formula, symmetry, functional, energy of mixing from MgHgZn2Se4 and MgHgZn2S4 in the Cm structure [meV/atom]
Zn2HgMgSe2S2, No. 8, OFR2, 0.516
MgHgZn2Se3S, Cm, OFR2, -8.520